Task: estimate the r2SCAN result for Co4 Cu3 Ti1 in No. 139 (in the unit cell of TiCo4Al3) (remark: doubtful; without LO-TO splitting).
Answer: highest-frequency Γ mode without LO–TO splitting 265 cm-1